Computed values

At the r²SCAN+D3(BJ) level, Ruddlesden–Popper V2Sr3O7 (I4/mmm) shows a near-Fermi-level density of states (DOS, window half-width ≈ 0.4 eV) of 0.323 states/eV per atom.
According to DFT-r2SCAN, Zr2TiNbN4 (P-6m2) has a near-Fermi-level density of states (DOS, window half-width ≈ 0.4 eV) of 0.367 states/eV per atom.
According to DFT-PBEsol, a neutral Y vacancy in YAu2GaAl (P4/nmm) (30-atom cell) has a near-Fermi-level density of states (DOS, window half-width ≈ 0.4 eV) of 0.451 states/eV per atom.
According to DFT-r2SCAN, Bi substituting for Al (site 3 of 3) in WAl5 (P6322) (1 in 30) has a near-Fermi-level density of states (DOS, window half-width ≈ 0.4 eV) of 0.221 states/eV per atom.
At the DFT-HSE06 level, a cobalt-for-nickel substitution (next to 1 Ti and 7 Zn) in trigonal Zn2Ni3Ti (P-3m1) (16.7% Co doping) shows a near-Fermi-level density of states (DOS, window half-width ≈ 0.4 eV) of 0.533 states/eV per atom.
At the r²SCAN+SOC level, a titanium-for-niobium substitution in orthorhombic PdNb2 (Fmmm) (substituted fraction x = 1/18) shows a near-Fermi-level density of states (DOS, window half-width ≈ 0.4 eV) of 0.761 states/eV per atom.
According to HSE12s, a rhodium-for-silicon substitution in tetragonal Hf3Si2 (P4/mbm) (substituted fraction x = 1/12) has a near-Fermi-level density of states (DOS, window half-width ≈ 0.4 eV) of 0.562 states/eV per atom.
According to DFT-r2SCAN, a neutral scandium vacancy in orthorhombic Al3RhSc2YSi2 (Amm2) (36-site supercell) has a near-Fermi-level density of states (DOS, window half-width ≈ 0.4 eV) of 0.274 states/eV per atom.
At the DFT-r2SCAN level, hexagonal Al6Pd4Ca (P-6m2) shows a near-Fermi-level density of states (DOS, window half-width ≈ 0.4 eV) of 0.327 states/eV per atom.
At the r²SCAN-L level, rhombohedral Mo3Si4C7 (R3m) shows a near-Fermi-level density of states (DOS, window half-width ≈ 0.4 eV) of 0.364 states/eV per atom.
At the DFT-r2SCAN level, Sc substituting for V (6-fold site) in HfNbV2O8 (Cm) (1 in 6) shows a near-Fermi-level density of states (DOS, window half-width ≈ 0.4 eV) of 0.059 states/eV per atom, a spin polarisation in the vicinity of the Fermi level of 98.66 %, a net μ_spin per cell of 7 μB and a highest spin magnetic moment among all atomic sites of 1.278 μB.
At the PBEsol+D3(BJ) level, a lead-for-indium substitution (6-fold site) in tetragonal In3S4 (I41/amd) (substituted fraction x = 1/12) shows a near-Fermi-level density of states (DOS, window half-width ≈ 0.4 eV) of 0.250 states/eV per atom.
At the DFT-PBEsol level, tetragonal Sn2AlTi5 (I4/mcm) shows a near-Fermi-level density of states (DOS, window half-width ≈ 0.4 eV) of 1.138 states/eV per atom.
At the rSCAN level, monoclinic HfSi2 (P21/m) shows a near-Fermi-level density of states (DOS, window half-width ≈ 0.4 eV) of 0.271 states/eV per atom.
According to DFT-PBEsol, monoclinic In5S7 (C2/m) has a near-Fermi-level density of states (DOS, window half-width ≈ 0.4 eV) of 0.164 states/eV per atom, a G_H of 19.30 GPa, a Young's modulus (Voigt–Reuss–Hill average) of 49.83 GPa, a polycrystalline Poisson's ratio ν (Hill average) of 0.291, an aggregate compressional wave velocity V_P of 3.617 km/s and a polycrystalline transverse sound velocity of 1.963 km/s.
According to r²SCAN+rVV10, a gallium-for-boron substitution in tetragonal Rh2ThB2C (I4/mmm) (substituted fraction x = 1/10) has a near-Fermi-level density of states (DOS, window half-width ≈ 0.4 eV) of 0.218 states/eV per atom.
According to r²SCAN+SOC, a nitrogen-for-carbon substitution in tetragonal Mo2LaSi2C (P4/mmm) (25% N doping) has a near-Fermi-level density of states (DOS, window half-width ≈ 0.4 eV) of 0.479 states/eV per atom.
At the DFT-PBEsol level, trigonal CrMo2NbC2 (P3m1) (remark: doubtful: the average over energy may be far from the value at the Fermi level itself, and can even change the other way) shows a near-Fermi-level density of states (DOS, window half-width ≈ 0.4 eV) of 0.581 states/eV per atom.
At the DFT-PBEsol level, a tin-for-aluminum substitution (2-fold site) in hexagonal Al9Mn2Ba (P6/mmm) (11.1% Sn doping) shows a near-Fermi-level density of states (DOS, window half-width ≈ 0.4 eV) of 0.495 states/eV per atom, a spin polarisation in the vicinity of the Fermi level of -31.67 %, a net μ_spin per cell of 2.271 μB and a highest spin magnetic moment among all atomic sites of 1.140 μB.
According to DFT-HSE06, a titanium-for-tantalum substitution (site 1 of 3) in orthorhombic Al3Ta5 (Cmmm) (substituted fraction x = 1/20) has a near-Fermi-level density of states (DOS, window half-width ≈ 0.4 eV) of 0.449 states/eV per atom.
At the DFT (LDA) level, a gold-for-zirconium substitution in CdI2-type ZrTe2 (substituted fraction x = 1/9) shows a near-Fermi-level density of states (DOS, window half-width ≈ 0.4 eV) of 0.363 states/eV per atom.
According to DFT-PBEsol, a fluorine-for-carbon substitution in hexagonal Ti3C2As (P63/mmc) (substituted fraction x = 1/16) has a near-Fermi-level density of states (DOS, window half-width ≈ 0.4 eV) of 0.436 states/eV per atom.
At the DFT-r2SCAN level, Ag2Au2GeSb3 (P4/mmm) shows a near-Fermi-level density of states (DOS, window half-width ≈ 0.4 eV) of 0.465 states/eV per atom.
According to HISS, a neutral Y interstitial in Y3Pd12Bi (P4/mmm) (32-atom cell) has a near-Fermi-level density of states (DOS, window half-width ≈ 0.4 eV) of 0.199 states/eV per atom.
At the DFT-PBEsol level, a neutral lanthanum-on-gallium antisite defect (site 2 of 3) in tetragonal Ga4AgIr3La2 (P-4m2) (30-site supercell) shows a near-Fermi-level density of states (DOS, window half-width ≈ 0.4 eV) of 0.624 states/eV per atom.
At the DFT-PBEsol level, Zn substituting for Al (11-fold site) in ZrPdAl5 (P4/mmm) (1 in 20) shows a near-Fermi-level density of states (DOS, window half-width ≈ 0.4 eV) of 0.373 states/eV per atom.
At the DFT-r2SCAN level, a neutral Co-on-Ir antisite in W6IrCo (Pm-3) (32-atom cell) shows a near-Fermi-level density of states (DOS, window half-width ≈ 0.4 eV) of 0.851 states/eV per atom, a spin polarisation in the vicinity of the Fermi level of -11.69 %, a net μ_spin per cell of 11.99 μB and a highest spin magnetic moment among all atomic sites of 1.717 μB.
According to TM, an oxygen-for-selenium substitution in 2H-NbSe2 (P63/mmc) (substituted fraction x = 1/16) (remark: doubtful: the cells may differ in a second way, such as a distortion that only some of them made, so their differences needn't come from the stated change) has a near-Fermi-level density of states (DOS, window half-width ≈ 0.4 eV) of 0.692 states/eV per atom.
According to DFT-PBEsol, a neutral zinc vacancy in cubic ZnSr3N (Pm-3m) (35-site supercell) has a near-Fermi-level density of states (DOS, window half-width ≈ 0.4 eV) of 0.740 states/eV per atom.
At the r²SCAN+SOC level, a phosphorus-for-germanium substitution in rhombohedral GeSi12C (R3m) (substituted fraction x = 1/4) shows a near-Fermi-level density of states (DOS, window half-width ≈ 0.4 eV) of 0.109 states/eV per atom.
According to r²SCAN+SOC, a neutral Pd vacancy in PdCuSn4 (Fmmm) (24-atom cell) has a near-Fermi-level density of states (DOS, window half-width ≈ 0.4 eV) of 0.401 states/eV per atom.
According to DFT-r2SCAN, a neutral vanadium-on-ruthenium antisite defect (14-fold site) in tetragonal Ru3MoV2 (P4/mmm) (24-site supercell) has a near-Fermi-level density of states (DOS, window half-width ≈ 0.4 eV) of 0.793 states/eV per atom.